Simulation summary

Calculations on F-43m BAs containing 5.7×10²⁰ cm⁻³ of Ge_B defects (1.56% of B sites) (neutral dopants in a periodic supercell, undoped r2SCAN lattice parameters, without SOC) with LAK on r2SCAN geometries (remark: not checked against measurements) yield a Fermi level position above the conduction band edge of the undoped host in the rigid-band approximation (RBA) at the same electron count of 0.193 eV and a Fermi-level DOS of the undoped crystal in the rigid-band approximation (RBA) at the same electron density n of 4.7e+21 per eV per cm³.
Calculations on InN (P63mc) with Si on 2.78% of the In sites (8.9×10²⁰ cm⁻³) (periodic array of neutral dopants, at the undoped r2SCAN lattice, no spin-orbit coupling) with LAK on r2SCAN geometries (remark: not checked against measurements) yield a Fermi level position above the conduction band edge of the undoped host in the rigid-band approximation (RBA) at the same electron count of 1.516 eV and a Fermi-level DOS of the undoped crystal in the rigid-band approximation (RBA) at the same electron density n of 1.6e+21 per eV per cm³.